Ta6CN2 [P-31m], P-31m configuration, 33% heteroatomic pairs / rSCAN (remark: doubtful: it includes the strain energy of another functional's geometry) / energy per atom referenced to the P312 atomic arrangement 7.111 meV atom⁻¹
Nb6CN2 [P-31m], P-31m order with 33% unlike pairs / LAK (remark: doubtful: it includes the strain energy of another functional's geometry) / energy per atom referenced to the P312 atomic arrangement 6.195 meV atom⁻¹